{"compound": "Al₅P₄As", "space_group": "No. 82", "system": "(001) in-plane biaxial strain of -3%", "method": "HSE06@PBE", "calculated VBM–CBM gap [eV]": 2.0}
{"compound": "Pd2Pt6GeSi7", "space_group": "Pm", "system": "on the lattice of Pd2Ni6GeSi7", "method": "r2SCAN", "calculated VBM–CBM gap [eV]": 0.0}
{"compound": "Ag₄Au", "space_group": "No. 68", "method": "r2SCAN", "calculated VBM–CBM gap [eV]": 0.0}
{"compound": "Y2Mn2O7", "space_group": "Fd-3m", "system": "+1.5% biaxial strain in the (001) plane", "method": "SCAN", "calculated VBM–CBM gap [eV]": 2.0}